Within rev-vdW-DF2, ScGe2SbTe5 (P3m1) (+0.75% equibiaxial strain in (0001)) is found to have an atomic volume of 29 A^3/atom.